amorphous SiO2 surface with an OH density of 4.1 nm⁻², reaction O-H* + PH2(tBu) → O-PH2* + isobutane (PH2(tBu) = (tert-butyl)phosphine), A = 1.45 nm² per cell; r2SCAN+rVV10 (remark: not checked against measurements; one patch of a glass that a learned potential made; the slab has a lower form); reaction energy (from the separated reactants to the separated products): -0.38 eV
H-terminated Si(100)-(2×1), one H per surface dimer atom, acetic acid adsorbed, A = 1.18 nm² per cell; HSE06-D3(BJ)//r2SCAN+rVV10 (remark: not checked against measurements); molecular adsorption energy (negative if bound): -0.36 eV
gas-phase dissociative ionization e⁻ + iPr-amd → (CH3)2CHNCNCH(CH3)2 + CH3⁺ + 2 e⁻, parent molecule: the neutral radical of the N,N'-diisopropylacetamidinato ligand; B2GP-PLYP-D3(BJ)//ωB97X-D3(BJ) (remark: not checked against measurements); thermochemical threshold energy at 0 K: 10.58 eV
diniobium nitride (space group #162), interstitial copper atom; optB86b-vdW on r2SCAN geometries (remark: not checked against measurements); solution energy (against bulk Cu): 3.95 eV